α-Al2O3 [R-3c], interstitial Fe, neutral, 2 unpaired electrons; PBEsol; on-site force constant of Fe along the softest direction: 6.3 eV/Å²; middle eigenvalue of the on-site force-constant matrix of Fe: 6.3 eV/Å²; Fe self-force constant along the stiffest principal axis: 23.8 eV/Å²
AlSb [F-43m], interstitial Fe, neutral, 2 unpaired electrons; PBEsol; on-site IFC of Fe (isotropic): 1.8 eV/Å²